Relaxed structures from a DFT study of interstitial O near the interface of amorphous Al2O3 on amorphous InGaZnO4

They can include metastable forms and reference structures, such as a clean host or a free molecule. Learned potentials proposed many of the starting structures, and made any amorphous part.

A periodic cell (Al52Ga20In20O159Zn20), relaxed in r2SCAN:
271
Lattice="11 0 0 0 11 0 0 0 25.6374" pbc="T T T"
Ga 8.344 3.711 0.112
O 9.735 4.94 0.211
O 0.376 10.044 0.234
In 2.532 3.893 0.325
O 7.611 9.434 0.262
Zn 6.952 0.218 0.643
O 5.74 7.1 0.585
Zn 3.571 0.577 0.66
Ga 5.597 5.194 0.899
O 5.794 3.188 1.096
In 0.162 6.207 1.119
In 3.633 7.507 1.05
O 1.487 7.851 1.149
In 9.504 9.191 1.054
O 3.787 5.366 1.227
Zn 10.833 3.076 1.527
O 3.437 9.834 1.545
O 3.097 2.243 1.595
O 8.932 2.739 1.585
O 0.367 1.136 1.71
Zn 1.555 9.78 1.825
O 5.877 0.293 2.325
O 0.856 4.534 2.251
Ga 5.806 2.122 2.537
O 7.532 5.021 2.526
O 9.793 7.544 2.537
O 8.874 10.618 2.499
O 6.169 5.571 2.807
Ga 10.414 0.44 3.09
O 4.396 7.707 3.072
Ga 2.83 2.076 3.381
Zn 8.559 3.252 3.363
In 4.361 9.918 3.433
Zn 8.852 6.123 3.461
O 0.479 9.834 3.479
O 1.168 6.787 3.703
O 7.146 2.096 3.827
O 4.605 2.678 3.87
O 2.944 0.382 4.035
Ga 1.383 4.924 3.982
Ga 10.916 8.097 3.96
Zn 4.956 4.647 4.074
In 7.469 10.959 4.157
Zn 2.97 7.163 4.274
O 1.699 3.054 4.4
In 6.041 7.375 4.394
O 6.097 9.426 4.449
O 9.527 4.487 4.467
O 10.16 1.458 4.572
O 3.232 5.237 4.604
Zn 1.696 10.29 5.029
O 7.923 6.834 5.072
O 3.026 8.889 5.111
Ga 5.707 2.39 5.497
Zn 10.983 3.071 5.532
O 6.226 4.196 5.544
O 8.786 10.075 5.559
O 10.653 8.097 5.747
O 6.599 0.883 5.95
O 0.874 4.949 5.898
In 8.312 4.875 6.118
O 5.063 6.847 6.177
In 2.744 3.992 6.368
In 9.807 0.598 6.525
O 4.124 2.298 6.575
In 8.719 8.26 6.671
O 0.864 10.743 6.726
Zn 0.295 6.541 6.753
O 9.626 2.729 7.027
In 3.848 8.315 6.96
Zn 2.683 0.944 7.139
O 1.409 2.511 7.145
O 4.135 10.409 7.333
Zn 5.612 5.41 7.429
O 9.41 6.282 7.434
O 1.749 7.691 7.608
In 6.353 10.812 7.675
O 7.029 8.799 7.817
O 7.356 4.445 7.907
Ga 0.814 9.298 7.893
O 3.965 4.489 7.999
O 8.436 0.42 8.169
Ga 4.395 2.716 8.54
O 6.047 1.86 8.646
In 8.051 2.548 8.559
O 10.102 9.006 8.57
In 0.212 3.071 8.772
O 3.296 1.183 9.126
Zn 8.527 5.51 9.097
O 4.163 8.334 9.069
Ga 3.852 10.231 9.236
O 5.874 6.129 9.309
O 1.925 9.768 9.358
O 10.914 1.105 9.457
Zn 2.241 7.6 9.593
O 9.425 3.806 9.674
In 6.276 8.155 9.678
O 5.676 10.39 9.826
O 1.674 3.876 9.998
In 9.33 10.958 10.04
Zn 1.596 0.53 10.098
Ga 9.977 7.892 10.108
O 8.299 7.079 10.24
O 4.527 3.409 10.372
Ga 4.674 5.272 10.386
O 0.472 6.906 10.358
Zn 6.066 1.271 10.562
O 8.022 1.524 10.606
O 3.179 6.399 10.779
Ga 2.865 2.977 11.174
O 9.764 9.361 11.274
In 1.199 5.306 11.589
O 2.158 1.372 11.69
In 9.179 2.851 11.74
O 3.378 9.352 11.826
O 5.418 5.917 12.049
Zn 7.509 6.279 11.982
Ga 4.209 7.5 11.984
O 5.886 8.47 11.96
O 5.189 1.214 12.245
O 10.951 3.667 12.259
O 8.095 4.53 12.387
Zn 4.994 10.316 12.392
O 2.841 4.209 12.513
O 10.107 1.04 12.718
Ga 0.926 1.242 13.036
Ga 9.797 8.925 13.076
O 8.298 7.746 13.2
Ga 2.281 9.114 13.321
Zn 4.332 4.867 13.447
O 0.542 8.262 13.394
O 3.242 7.346 13.511
O 0.612 5.594 13.632
Ga 5.922 2.019 13.689
O 7.779 2.168 13.746
Ga 6.688 8.426 13.767
O 1.509 10.732 13.919
O 5.865 3.821 14.024
Al 7.742 4.049 14.048
Al 0.066 3.982 14.052
O 6.247 10.181 14.058
O 0.989 2.495 14.326
Al 0.657 6.97 14.63
O 9.486 9.928 14.562
In 9.307 1.06 14.769
O 9.434 3.796 14.822
O 7.461 5.57 15.022
O 3.107 9.224 15.105
O 5.737 7.593 15.213
O 4.122 5.682 15.341
Al 3.64 7.496 15.324
O 5.319 1.434 15.377
O 10.203 7.222 15.574
O 1.97 6.765 15.745
Al 1.932 10.417 15.665
Al 6.186 10.914 15.668
O 3.066 3.387 15.83
Al 5.826 5.668 15.821
Al 8.648 6.47 16.032
Al 9.824 8.959 16.017
Al 1.396 2.504 16.078
O 0.66 4.253 16.073
Al 2.442 5.035 16.084
O 7.834 0.283 16.211
O 2.229 0.981 16.315
O 8.191 8.229 16.34
O 10.527 1.863 16.444
Al 4.589 2.742 16.412
O 0.443 9.65 16.389
Al 9.822 3.561 16.655
O 5.743 4.081 16.779
O 5.527 9.731 16.785
Al 6.515 8.201 16.918
O 8.077 2.78 17.21
O 8.93 5.127 17.177
O 3.962 7.645 17.277
O 6.658 6.37 17.357
Al 7.293 4.293 17.609
O 2.709 10.134 17.689
Al 7.905 1.128 17.766
Al 4.181 9.293 17.832
O 4.272 1.897 17.915
O 2.519 5.195 17.856
Al 2.611 1.027 18.149
O 1.528 2.572 18.069
Al 0.968 9.562 18.108
Al 2.74 6.861 18.329
O 10.302 3.498 18.507
O 6.487 0.504 18.632
O 1.376 7.922 18.569
O 10.204 9.078 18.624
Al 10.886 1.792 18.682
Al 1.16 4.295 18.659
O 6.771 8.482 18.691
O 0.869 0.207 18.843
O 9.327 0.809 18.76
O 0.114 5.726 18.9
Al 7.22 6.775 19.128
Al 9.465 5.027 19.24
O 7.491 4.682 19.324
O 8.947 6.804 19.35
Al 10.703 7.415 19.311
Al 5.089 1.456 19.443
O 4.565 9.302 19.605
Al 9.493 10.307 19.679
Al 6.397 9.928 19.774
O 3.33 0.823 19.884
O 3.49 6.724 19.927
O 5.966 6.35 20.309
O 5.948 2.75 20.405
O 1.868 4.251 20.36
O 0.454 1.936 20.483
O 7.999 10.162 20.508
Al 0.996 0.211 20.731
Al 6.137 4.579 20.728
Al 4.875 7.731 20.715
O 2.043 9.726 20.834
O 5.551 0.28 20.855
O 9.773 4.695 20.997
Al 2.975 5.466 21.041
O 0.116 7.434 21.036
Al 3.748 10.385 20.956
O 10.451 10.402 21.107
O 6.25 8.72 21.425
Al 1.289 3.03 21.542
O 4.406 4.553 21.584
Al 6.55 1.559 21.738
Al 1.672 8.16 21.777
Al 0.137 5.74 21.887
O 8.236 2.131 22.039
O 3.675 8.301 21.975
O 1.921 6.325 22.149
Al 7.627 9.56 22.127
Al 8.776 3.884 22.194
O 7.203 4.761 22.228
O 2.742 2.442 22.445
O 1.044 0.461 22.54
O 0.539 4.06 22.711
O 3.88 10.902 22.77
Al 4.188 3.347 22.856
Al 10.642 10.249 22.884
O 7.004 0.042 22.998
O 9.102 9.06 22.996
O 5.636 2.338 23.069
Al 2.511 0.881 23.291
O 10.091 5.991 23.299
O 0.804 8.873 23.284
O 5.112 6.425 23.511
Al 6.667 5.732 23.629
Al 4.204 7.883 23.596
Al 8.671 1.622 23.742
Al 5.37 10.77 23.729
Al 9.393 7.48 23.822
O 9.233 3.404 23.896
O 10.008 0.521 24.158
O 7.674 7.121 24.171
O 5.439 9.072 24.229
Al 10.865 4.364 24.387
O 4.131 3.474 24.619
O 2.905 8.092 24.741
O 2.168 0.722 24.966
Al 5.727 2.57 24.959
O 6.752 4.59 25.037
Al 1.132 8.488 25.021
O 7.514 1.899 25.1
O 1.245 5.312 25.149
O 5.215 0.765 25.201
Al 6.632 8.166 25.185
O 0.499 2.772 25.295
O 10.33 7.788 25.306
Al 0.447 0.923 25.471

A periodic cell (Al52Ga20In20O159Zn20), relaxed in r2SCAN:
271
Lattice="11 0 0 0 11 0 0 0 25.6374" pbc="T T T"
O 7.609 9.471 0.205
O 0.331 9.948 0.238
Ga 8.376 3.759 0.252
In 2.611 3.913 0.447
Zn 6.979 0.242 0.703
Zn 3.578 0.566 0.653
O 5.77 7.155 0.661
Ga 5.689 5.228 0.915
O 9.225 5.288 0.95
In 9.455 9.111 1.026
O 5.741 3.16 1.087
In 0.123 6.163 1.116
In 3.657 7.537 1.097
O 1.466 7.769 1.141
O 3.857 5.397 1.192
O 3.058 2.197 1.641
O 9.049 2.688 1.62
Zn 10.961 2.942 1.627
O 3.36 9.861 1.573
O 0.386 1.008 1.732
Zn 1.491 9.686 1.86
O 0.972 4.476 2.19
O 5.831 0.31 2.356
O 6.952 5.162 2.434
O 8.779 10.619 2.441
O 9.656 7.587 2.526
Ga 5.775 2.156 2.559
Zn 8.751 5.826 2.839
Ga 10.345 0.341 3.074
O 5.832 5.846 3.115
O 4.247 7.803 3.135
Ga 2.796 2.046 3.435
Zn 8.806 2.93 3.516
O 0.38 9.76 3.49
In 4.246 9.944 3.487
O 0.988 6.725 3.703
O 7.124 2.123 3.826
O 4.561 2.681 3.899
Ga 1.254 4.883 4.015
Ga 10.706 8.027 3.994
In 7.38 10.967 4.137
O 2.85 0.379 4.152
Zn 4.803 4.663 4.19
O 9.402 4.581 4.272
Zn 2.803 7.178 4.258
O 1.596 3.018 4.386
O 10.051 1.482 4.486
In 6.009 7.477 4.489
O 5.958 9.52 4.565
O 3.071 5.255 4.673
O 7.919 6.958 5.075
Zn 1.559 10.215 5.054
O 2.9 8.855 5.182
Ga 5.702 2.42 5.525
O 8.753 10.06 5.476
O 6.155 4.226 5.571
Zn 0.078 2.939 5.672
O 10.661 8.15 5.798
O 0.765 4.893 5.947
O 6.638 0.94 5.985
In 8.262 5.039 5.957
O 5.001 6.833 6.21
In 9.725 0.548 6.504
In 2.711 4.06 6.458
O 4.111 2.343 6.594
In 8.684 8.267 6.662
O 0.787 10.762 6.749
Zn 0.263 6.542 6.769
O 9.69 2.619 7.045
In 3.794 8.297 6.987
Zn 2.719 0.93 7.115
O 1.456 2.506 7.197
O 4.119 10.403 7.338
Zn 5.635 5.38 7.408
O 9.394 6.313 7.418
O 1.706 7.675 7.649
In 6.32 10.823 7.677
O 7.426 4.445 7.794
O 7.006 8.816 7.81
Ga 0.775 9.296 7.899
O 3.969 4.512 8.064
O 8.405 0.401 8.174
In 8.054 2.557 8.514
O 6.046 1.883 8.649
Ga 4.381 2.711 8.565
O 10.075 9.029 8.612
In 0.211 3.042 8.816
Zn 8.522 5.514 9.042
O 3.297 1.173 9.132
O 4.161 8.331 9.087
O 5.907 6.107 9.282
Ga 3.848 10.226 9.254
O 1.915 9.765 9.351
O 10.906 1.113 9.554
Zn 2.217 7.619 9.623
O 9.414 3.809 9.655
In 6.28 8.145 9.664
O 5.671 10.399 9.832
O 1.681 3.885 10.005
In 9.313 10.94 10.034
Zn 1.607 0.519 10.112
Ga 9.961 7.895 10.137
O 8.292 7.068 10.231
Ga 4.665 5.273 10.335
O 4.527 3.406 10.393
O 0.46 6.917 10.389
Zn 6.076 1.285 10.56
O 8.027 1.527 10.595
O 3.178 6.395 10.768
Ga 2.867 2.99 11.195
O 9.747 9.363 11.302
In 1.199 5.315 11.597
O 2.173 1.38 11.695
In 9.184 2.847 11.725
O 3.389 9.352 11.801
O 5.425 5.914 12.012
Zn 7.514 6.271 11.967
Ga 4.224 7.495 11.964
O 5.9 8.468 11.954
O 5.197 1.214 12.243
O 10.96 3.661 12.255
O 8.119 4.533 12.392
Zn 5.015 10.314 12.368
O 2.832 4.219 12.536
O 10.11 1.044 12.736
Ga 0.93 1.248 13.028
Ga 9.806 8.93 13.103
O 8.314 7.738 13.211
Ga 2.299 9.113 13.303
Zn 4.354 4.875 13.422
O 0.557 8.268 13.398
O 3.261 7.352 13.497
O 0.596 5.602 13.637
Ga 5.933 2.026 13.679
O 7.788 2.172 13.747
Ga 6.704 8.429 13.759
O 1.537 10.738 13.895
O 5.879 3.83 14.016
Al 0.074 3.981 14.046
Al 7.759 4.049 14.048
O 6.268 10.184 14.048
O 0.994 2.493 14.329
Al 0.669 6.98 14.635
O 9.508 9.927 14.596
In 9.32 1.061 14.769
O 9.45 3.784 14.829
O 7.486 5.57 15.026
O 3.145 9.236 15.085
O 5.756 7.599 15.209
O 4.144 5.693 15.328
Al 3.666 7.508 15.31
O 5.334 1.439 15.369
O 10.231 7.233 15.603
Al 1.972 10.434 15.629
O 1.996 6.777 15.734
Al 6.204 10.92 15.655
O 3.093 3.396 15.814
Al 5.845 5.681 15.81
Al 8.668 6.483 16.031
Al 1.431 2.512 16.069
O 0.686 4.257 16.074
Al 2.472 5.046 16.066
Al 9.855 8.97 16.066
O 7.845 0.303 16.206
O 2.274 0.99 16.296
O 8.208 8.236 16.347
Al 4.616 2.755 16.398
O 0.501 9.656 16.358
O 10.555 1.861 16.466
Al 9.844 3.566 16.652
O 5.765 4.094 16.765
O 5.556 9.741 16.782
Al 6.535 8.208 16.918
O 8.096 2.798 17.223
O 8.953 5.138 17.178
O 3.987 7.658 17.276
O 6.671 6.38 17.355
Al 7.305 4.315 17.604
O 2.76 10.157 17.692
Al 7.921 1.142 17.76
O 2.548 5.204 17.838
Al 4.219 9.302 17.838
O 4.318 1.928 17.916
O 1.564 2.572 18.046
Al 2.66 1.045 18.131
Al 1.017 9.574 18.068
Al 2.761 6.868 18.317
O 10.341 3.506 18.486
O 10.211 9.084 18.536
O 6.51 0.52 18.632
Al 10.907 1.781 18.62
Al 1.18 4.298 18.619
O 1.403 7.941 18.555
O 9.344 0.804 18.743
O 6.773 8.491 18.699
O 0.894 0.196 18.815
O 0.145 5.741 18.876
Al 7.234 6.78 19.131
Al 9.486 5.039 19.2
O 7.5 4.727 19.315
O 8.97 6.826 19.324
Al 10.725 7.431 19.268
Al 5.143 1.501 19.452
O 4.583 9.332 19.623
Al 9.509 10.293 19.64
Al 6.413 9.955 19.778
O 3.361 0.879 19.876
O 3.494 6.731 19.924
O 1.91 4.234 20.321
O 5.984 6.377 20.334
O 0.471 1.908 20.428
O 6.022 2.784 20.43
O 8.024 10.164 20.499
Al 1.008 0.192 20.699
Al 4.878 7.75 20.725
Al 6.191 4.608 20.757
O 2.103 9.744 20.837
O 5.592 0.334 20.862
O 9.804 4.703 20.933
Al 3.788 10.463 20.932
Al 2.987 5.462 21.033
O 0.141 7.467 20.998
O 10.479 10.357 21.068
O 6.24 8.76 21.445
Al 1.336 2.985 21.451
O 4.42 4.563 21.603
Al 6.629 1.625 21.787
Al 0.101 5.766 21.805
Al 1.706 8.16 21.763
O 3.657 8.21 22.004
O 1.87 6.268 22.137
Al 7.636 9.587 22.124
O 8.298 2.297 22.209
Al 8.904 4.128 22.349
O 7.239 4.831 22.264
O 2.741 2.435 22.45
O 1.038 0.467 22.512
O 0.486 3.962 22.615
O 3.9 10.904 22.75
Al 4.187 3.35 22.873
Al 10.652 10.235 22.856
O 7.025 0.074 22.99
O 9.11 9.058 22.979
O 5.65 2.37 23.091
O 9.874 5.921 23.118
Al 2.509 0.85 23.283
O 0.827 8.867 23.266
O 5.088 6.398 23.614
Al 4.194 7.864 23.629
Al 6.655 5.739 23.672
Al 5.389 10.777 23.723
Al 8.722 1.683 23.842
Al 9.352 7.45 23.768
O 9.341 3.509 24.145
O 10.034 0.518 24.169
O 7.647 7.141 24.185
O 5.417 9.076 24.23
Al 0.118 3.978 24.305
O 4.092 3.441 24.634
O 2.892 8.053 24.769
O 2.168 0.59 24.95
Al 5.735 2.57 24.976
O 6.775 4.569 25.049
Al 1.118 8.44 25.008
O 5.227 0.76 25.201
O 7.535 1.921 25.16
O 1.102 5.152 25.16
O 10.347 7.697 25.223
Al 6.614 8.19 25.196
O 0.57 2.615 25.343
Al 0.463 0.781 25.495

A periodic cell (Al52Ga20In20O159Zn20), relaxed in r2SCAN:
271
Lattice="11 0 0 0 11 0 0 0 25.6374" pbc="T T T"
O 7.61 9.543 0.248
Ga 8.308 3.822 0.303
O 0.333 9.963 0.276
In 2.596 3.967 0.476
Zn 6.997 0.316 0.706
Zn 3.579 0.558 0.698
O 5.772 7.242 0.768
O 5.894 3.245 1.142
Ga 5.732 5.324 1.054
O 9.009 5.383 1.101
In 3.606 7.522 1.105
In 9.455 9.139 1.073
In 10.991 6.18 1.196
O 1.433 7.753 1.18
O 3.878 5.401 1.292
O 3.12 2.233 1.639
O 9.081 2.715 1.589
Zn 10.985 2.949 1.635
O 3.384 9.828 1.603
O 0.429 1.033 1.758
Zn 1.51 9.669 1.883
O 0.958 4.502 2.19
O 5.849 0.325 2.352
O 8.825 10.654 2.466
Ga 5.821 2.159 2.57
O 9.658 7.59 2.554
O 6.413 5.549 2.866
Zn 8.465 5.848 2.963
Ga 10.4 0.345 3.103
O 4.298 7.705 3.117
Ga 2.856 2.051 3.431
Zn 8.865 2.909 3.501
O 0.417 9.764 3.515
In 4.299 9.895 3.502
O 1.049 6.738 3.733
O 7.178 2.12 3.827
O 4.609 2.708 3.886
Zn 4.993 4.718 3.976
Ga 1.343 4.891 3.987
Ga 10.742 8.016 3.997
O 2.92 0.378 4.134
In 7.398 10.949 4.133
O 9.365 4.577 4.262
Zn 2.872 7.14 4.299
In 6.047 7.329 4.293
O 1.644 3.021 4.368
O 6.062 9.396 4.438
O 10.11 1.5 4.501
O 3.209 5.206 4.576
O 7.941 6.911 5.008
Zn 1.628 10.227 5.049
O 2.972 8.861 5.141
Ga 5.712 2.438 5.508
O 6.169 4.247 5.539
O 8.778 10.081 5.486
Zn 0.122 2.966 5.667
O 10.661 8.147 5.798
O 6.573 0.898 5.935
O 0.848 4.916 5.906
In 8.278 5 5.968
O 5.064 6.84 6.126
In 2.79 4.054 6.388
In 9.774 0.561 6.506
O 4.136 2.337 6.588
In 8.668 8.256 6.612
Zn 0.281 6.539 6.746
O 0.831 10.763 6.734
O 9.714 2.643 7.035
In 3.88 8.298 6.95
Zn 2.728 0.941 7.116
O 1.487 2.534 7.179
O 4.137 10.404 7.317
Zn 5.644 5.399 7.372
O 9.4 6.306 7.394
O 1.745 7.679 7.608
In 6.34 10.832 7.671
O 7.423 4.437 7.798
O 7.023 8.819 7.799
Ga 0.802 9.289 7.88
O 3.991 4.518 8.039
O 8.421 0.419 8.15
In 8.073 2.561 8.52
O 6.061 1.884 8.644
Ga 4.396 2.719 8.559
O 10.102 9.039 8.6
In 0.234 3.05 8.803
Zn 8.529 5.516 9.032
O 3.311 1.173 9.122
O 4.182 8.327 9.058
Ga 3.859 10.222 9.226
O 5.916 6.114 9.261
O 1.936 9.761 9.338
O 10.931 1.106 9.512
Zn 2.236 7.599 9.581
O 9.431 3.813 9.652
In 6.295 8.148 9.661
O 5.681 10.396 9.815
O 1.686 3.887 10.008
In 9.337 10.937 10.007
Zn 1.623 0.512 10.111
Ga 9.976 7.895 10.114
O 8.305 7.069 10.221
Ga 4.676 5.282 10.321
O 4.527 3.414 10.383
O 0.472 6.91 10.365
Zn 6.091 1.272 10.556
O 8.043 1.518 10.583
O 3.186 6.4 10.755
Ga 2.871 2.992 11.195
O 9.751 9.36 11.281
In 1.193 5.313 11.597
O 2.168 1.381 11.697
In 9.184 2.844 11.725
O 3.376 9.355 11.815
O 5.887 8.477 11.948
O 5.427 5.919 12.002
Zn 7.516 6.269 11.961
Ga 4.214 7.501 11.96
O 5.197 1.216 12.233
O 10.955 3.66 12.258
O 8.112 4.528 12.389
Zn 4.996 10.319 12.378
O 2.828 4.221 12.535
O 10.106 1.045 12.734
Ga 0.927 1.243 13.035
Ga 9.789 8.927 13.079
O 8.295 7.739 13.197
Ga 2.281 9.112 13.313
Zn 4.348 4.889 13.415
O 0.537 8.266 13.401
O 3.253 7.343 13.494
O 0.58 5.599 13.635
Ga 5.916 2.028 13.679
O 7.771 2.168 13.744
Ga 6.685 8.427 13.756
O 1.517 10.734 13.914
O 5.866 3.834 14.013
Al 7.746 4.047 14.046
Al 0.058 3.978 14.053
O 6.249 10.182 14.052
O 0.975 2.489 14.336
Al 0.642 6.974 14.635
O 9.469 9.929 14.564
In 9.305 1.066 14.768
O 9.43 3.773 14.834
O 7.47 5.565 15.03
O 3.109 9.221 15.094
O 5.736 7.593 15.208
O 4.123 5.684 15.333
Al 3.644 7.496 15.31
O 5.318 1.438 15.369
O 10.196 7.227 15.593
O 1.97 6.767 15.733
Al 1.943 10.422 15.661
Al 6.191 10.92 15.658
O 3.07 3.389 15.831
Al 5.826 5.668 15.811
Al 9.813 8.969 16.021
Al 1.402 2.508 16.081
O 0.658 4.253 16.07
Al 2.445 5.037 16.07
Al 8.638 6.479 16.052
O 7.833 0.297 16.216
O 2.247 0.991 16.305
Al 4.593 2.742 16.409
O 8.181 8.239 16.354
O 0.438 9.661 16.372
O 10.526 1.855 16.478
Al 9.821 3.558 16.664
O 5.744 4.083 16.771
O 5.527 9.743 16.779
Al 6.503 8.206 16.923
O 8.076 2.787 17.245
O 8.934 5.129 17.192
O 3.956 7.652 17.273
O 6.655 6.372 17.354
Al 7.282 4.304 17.616
O 2.702 10.14 17.665
Al 7.912 1.126 17.78
O 2.504 5.201 17.841
Al 4.175 9.306 17.819
O 4.301 1.906 17.925
Al 2.623 1.04 18.142
O 1.535 2.572 18.058
Al 0.954 9.572 18.086
Al 2.716 6.868 18.305
O 10.316 3.503 18.507
O 1.357 7.933 18.556
O 10.189 9.093 18.615
O 6.507 0.506 18.662
Al 10.882 1.776 18.656
Al 1.16 4.29 18.653
O 6.725 8.479 18.703
O 0.882 0.202 18.832
O 9.317 0.796 18.795
O 0.126 5.729 18.957
Al 7.196 6.775 19.142
Al 9.454 5.031 19.227
O 7.464 4.723 19.329
O 8.937 6.816 19.33
Al 10.687 7.434 19.3
Al 5.128 1.498 19.466
O 4.507 9.345 19.593
Al 9.467 10.286 19.714
Al 6.385 9.935 19.813
O 3.315 0.885 19.892
O 3.448 6.718 19.913
O 1.916 4.211 20.339
O 5.945 6.377 20.353
O 0.46 1.915 20.455
O 5.995 2.779 20.464
O 7.999 10.055 20.575
Al 1.006 0.197 20.718
Al 4.797 7.752 20.686
Al 6.159 4.601 20.774
O 5.55 0.344 20.866
O 2.086 9.738 20.878
Al 3.774 10.475 20.938
O 9.744 4.699 20.973
Al 2.957 5.464 21.049
O 0.086 7.486 21.035
O 10.471 10.399 21.108
O 6.086 8.825 21.372
Al 1.33 2.983 21.484
O 4.399 4.593 21.653
Al 6.604 1.588 21.831
Al 0.056 5.764 21.813
Al 1.666 8.155 21.794
O 3.611 8.145 22.031
O 1.819 6.258 22.136
Al 7.565 9.427 22.212
O 8.279 2.281 22.264
O 7.182 4.792 22.302
Al 8.845 4.106 22.376
O 1.041 0.483 22.542
O 2.734 2.455 22.499
O 0.465 3.971 22.633
O 3.877 10.899 22.767
Al 4.18 3.37 22.918
O 7.257 7.552 22.919
Al 10.643 10.291 22.894
O 6.96 0.011 22.995
O 5.628 2.366 23.129
O 9.87 5.976 23.146
O 9.155 9.184 23.08
Al 2.509 0.862 23.316
O 0.773 8.847 23.306
Al 6.599 5.812 23.634
Al 9.497 7.56 23.731
Al 4.155 7.87 23.664
O 5.009 6.39 23.814
Al 5.353 10.802 23.756
Al 8.752 1.737 23.903
O 10.062 0.587 24.232
O 9.329 3.558 24.189
Al 0.115 4.003 24.326
O 5.354 9.104 24.295
O 7.741 7.215 24.371
O 4.095 3.469 24.685
O 2.852 8.071 24.8
O 2.182 0.581 24.982
Al 5.723 2.607 25.014
O 6.771 4.704 25.092
Al 1.093 8.439 25.06
O 5.214 0.798 25.237
O 7.518 1.959 25.171
O 1.026 5.202 25.221
O 10.332 7.709 25.285
Al 6.543 8.309 25.316
O 0.618 2.644 25.354
Al 0.484 0.802 25.528
